First-principles data

Task: estimate the r²SCAN result for MnIr4Ga3 (I4/mmm).
Answer: sizes of spin moments (with spin-orbit coupling, Mn) 3.86 μB, sizes of spin moments (with spin-orbit coupling, Ir) 0.16 μB and net spin moment (with spin-orbit coupling) 4.52 μB per formula unit

Q: What does r²SCAN give for HfNbB4 (Immm)?
A: The states at Fermi level with spin-orbit coupling is 0.23 per eV per atom and the cohesive energy with spin-orbit coupling is 7.10 eV/atom.

Q: What does r²SCAN give for PtCu4Au5 (P4/mmm)?
A: The colour CIELAB (L*) is 84, the colour CIELAB (a*) is 0.00, the colour CIELAB (b*) is 10 and the colour CIELAB (C*) is 10.

Q: What does r2SCAN+rVV10 give for CsKGeSe2S (C2/m)?
A: The calculated least direct gap is 1.98 eV.